Computed values

- AlH2I/IrAl(110) with mixed Al/Ir termination: rev-vdW-DF2 (remark: a bond is so stretched that an adsorbate may be little more than its pieces) shortest bond from adsorbate Al to surface Ir 2.43 Å, shortest bond from adsorbate Al to surface Al 2.81 Å, shortest bond from adsorbate H to surface Ir 1.64 Å, Al-I bond length within the adsorbate 2.46 Å